First-principles data

DFT (r2SCAN) gives SrGe4O9 (P321, #150) (temperature: 300 K) a lattice thermal conductivity along the a axis of 1.1 W/(m K), a κ_L along b of 1.1 W/(m K) and a κ_L along c of 3.6 W/(m K).